Simulation summary

## Mg2Cd3S2Te3 (R3m), on the lattice of Mg2Zn3S2Te3
DFT (r2SCAN) results
electron effective mass: 0.21 m_e